Within r2SCAN on HSE06 geometries, Nb on Hf's site next to interstitial F in monoclinic HfO2 (P21/c) (charge -1, spin 1/2, about C1 symmetry, nucleus: Hf with 7 O at 2.04 to 2.26 Å, 3.44 Å from the atom with the most spin) (remark: hardly checked against measurements for such a metal; the isotropic part lacks core polarization) is found to have an isotropic ¹⁷⁷Hf hyperfine coupling a of 13.2 MHz and an axial ¹⁷⁷Hf hyperfine coupling b (A∥ = a + 2b) of -0.29 MHz.